{"compound": "calcium oxalate", "space_group": "Pmna, orthorhombic", "system": "interstitial hydrogen", "method": "r2SCAN with HSE06 band edges", "ZPL for capture of a valence-band hole (initial charge state 0) [eV]": 3.14, "relaxation energy E_rel (hole capture, initial charge 0) [eV]": 1.20, "mean energy of the phonons coupled to hole capture by a centre of charge 0 [meV]": 148, "S (Huang–Rhys, lower bound) for h⁺ capture at q = 0": 8.1, "classical energy barrier for hole capture by multiphonon emission at charge 0 [eV]": 0.78, "luminescence peak if a centre of charge 0 captures a hole radiatively [eV]": 1.93}